{"formula": "HfTiV2O8", "sg": "Cm", "xc": "r2SCAN", "calculated VBM–CBM gap [eV]": 0.63}
{"formula": "Hf2P3I3", "sg": "Pm, no. 6", "case": "atomically thin sheet, N = 2 layers", "xc": "PBE+D3(BJ)", "vertical distance between the top and bottom atoms [angstrom]": 15.68}
{"formula": "tungstenite (tungsten disulphide)", "sg": "P6_3/mmc, no. 194", "case": "neutral oxygen at an interstitial site (O_i), 24-atom cell, S-rich growth conditions", "xc": "r2SCAN", "remark": "doubtful: it includes the strain energy of another functional's geometry", "E_f [eV]": 0.09}
{"formula": "Ta2O2F3", "sg": "C2/c, no. 15", "case": "substitutional niobium on the tantalum site (Nb_Ta), on 1 of 8 sublattice sites", "xc": "PBE", "unit cell dimension a [angstrom]": 13.11, "b-axis length [angstrom]": 5.246, "cell length c [angstrom]": 5.759, "average distance from the dopant site to its 6 nearest neighbors [angstrom]": 2.119, "relative change in mean atomic volume [%]": 0.171}
{"formula": "Ta2O5 (tantalum(V) oxide)", "sg": "Pmmn, no. 59", "xc": "PBE", "unit cell dimension a [angstrom]": 3.875, "b-axis length [angstrom]": 13.12, "cell length c [angstrom]": 3.906, "crystal density [g/cc]": 7.391, "mean NN distance [angstrom]": 1.926, "minimum interatomic distance [angstrom]": 1.889, "measured": "Ta2O5 (α, tetragonal): density = 8.37 g/cm³"}
{"formula": "ZrN", "case": "(10-10) film, about 11 Å thick, with P for the outermost N", "xc": "PBEsol", "mean NN distance [angstrom]": 2.315, "vertical distance between the top and bottom atoms [angstrom]": 11.17, "substituent–host NN distance in the slab [angstrom]": 2.595}
{"formula": "MgSiO3", "sg": "C2/m", "case": "(100) surface, 20.7 Å film", "xc": "LDA", "remark": "doubtful: it includes the strain energy of another functional's geometry", "surface formation energy [J m⁻²]": 1.66}
{"formula": "ordered Hf0.5Zr0.5S2", "sg": "C2/m, no. 12", "case": "atomically thin sheet, 1L", "xc": "PBE+D3(BJ)", "energy of cleavage [J m⁻²]": 0.40}
{"formula": "(010)-oriented MgCu2TiO4 surface", "sg": "C2/m, no. 12", "case": "t_film = 6.1 Å", "xc": "PBE", "calculated lowest direct bandgap [eV]": 1.539}
{"formula": "Zn5S2Se2Te", "sg": "I-4m2", "xc": "PET-OMat-S (machine-learned potential)", "minimum optical phonon frequency ω_min at the Γ point (imaginary modes negative) [cm-1]": 47.17}
{"formula": "ordered AgBr0.25I0.75", "sg": "P3m1, no. 156", "case": "substitutional tellurium on the iodine site (Te_I) (site 1 of 3), on 1 of 12 sublattice sites", "xc": "PBE+D3(BJ)", "remark": "doubtful", "net μ_spin per cell [μ_B]": 0.300, "largest atomic spin magnetic moment [μ_B]": 0.062}
{"formula": "PtPdTe2S2", "sg": "Pm, no. 6", "case": "substitutional bromine on the sulfur site (Br_S) (next to 2 Pd and 1 Pt), on 1 of 8 sublattice sites", "xc": "r2SCAN+D3(BJ)", "remark": "doubtful: the cell's symmetry or starting geometry may have kept it from a lower structure", "unit cell dimension a [angstrom]": 4.978, "b-axis length [angstrom]": 3.824, "cell length c [angstrom]": 6.661, "average distance from the dopant site to its 3 nearest neighbors [angstrom]": 2.693, "relative change in mean atomic volume [%]": 2.935}
{"formula": "KTl2Bi", "sg": "Fm-3m, no. 225", "xc": "PBE", "remark": "doubtful", "density of electronic states g(E) within roughly 0.2 eV on either side of the Fermi level [states/eV per atom]": 0.128}
{"formula": "TaSnSe4", "sg": "P2/m, no. 10", "case": "atomically thin sheet, N = 3 layers", "xc": "r2SCAN", "work function Φ [eV]": 5.39}
{"formula": "ordered Sn0.5Si0.5O2", "sg": "P2_1, no. 4", "xc": "PBE", "remark": "doubtful: it includes the strain energy of another functional's geometry", "formation energy [eV/atom]": -2.00}
{"formula": "Ge2Si", "sg": "C2/m", "case": "Mn substituting for Si (next to 4 Ge), 25% Mn", "xc": "PBEsol0", "calculated energy of the lowest unoccupied state relative to the highest occupied state [eV]": 0.000, "net μ_spin per cell [μ_B]": 3, "largest atomic spin magnetic moment [μ_B]": 3.903}